DFT results

1. parallel bilayer of H-WTe2 in AbA AbA stacking, sites labeled bottom to top, uppercase for anions and lowercase for cations: rev-vdW-DF2 (remark: not checked against measurements; sensitive to the choice of valence shells) energy relative to AbA BcB stacking 89.13 meV per unit cell, interlayer spacing between the facing atomic planes 4.175 Å
2. bilayer of H-MoSeTe (Se-Mo-Te from the bottom) on H-MoSeTe (Te-Mo-Se from the bottom) in AbA AbA stacking, sites labeled bottom to top, uppercase for anions and lowercase for cations: DFT-LDA (remark: not checked against measurements) energy relative to AbA BcB stacking 92.11 meV per unit cell, interlayer spacing between the facing atomic planes 3.755 Å
3. a bilayer of MoSSe (Se-Mo-S from the bottom) on MoSSe (S-Mo-Se from the bottom) in AbA AbA stacking, at +2% biaxial strain, sites lettered from the bottom, anions in capitals: r²SCAN+rVV10 (remark: not checked against measurements) energy relative to AbA BcB stacking 69.54 meV per unit cell, interlayer spacing between the facing atomic planes 3.886 Å